Calculated properties

Within B1WC, Ta$_2$NbVS$_{10}$ (Pm, No. 6) (remark: doubtful: it includes the strain energy of another functional's geometry) is found to have a formation energy referenced to the Pm phases of Nb$_3$VS$_{10}$ and Ta$_3$VS$_{10}$ of -0.817 meV/atom.